Simulation summary

DFT-HSE06 run on MgCuZn2Se4 (I-42m), (100) slab, film 5.6 angstroms in thickness finished: WF = 3.92 eV
DFT-r2SCAN run on ScZrSi (P4/nmm), (100) slab, film 12.0 angstroms in thickness finished: WF = 3.40 eV
DFT-PBEsol run on BaCo2B2 (I4/mmm), (100) slab, film 12.6 angstroms in thickness finished: WF = 3.56 eV
DFT (LDA) run on GeO, As replacing O in a sheet, 25% As substitution (remark: doubtful) finished: WF = 4.35 eV
DFT-HSE06 run on Co2SnGe (P21/c), (010) slab, film 9.4 angstroms in thickness finished: WF = 4.29 eV
DFT-PBEsol run on CoCu5Al4 (C2/m), (010) slab, film 4.0 angstroms in thickness finished: WF = 4.54 eV
BLYP run on Ta3WMo8 (Immm), (001) slab, film 9.5 angstroms in thickness finished: WF = 3.31 eV
DFT-HSE06 run on Sc6Sb5Te (C2/m), (010) slab, film 12.3 angstroms in thickness finished: WF = 3.98 eV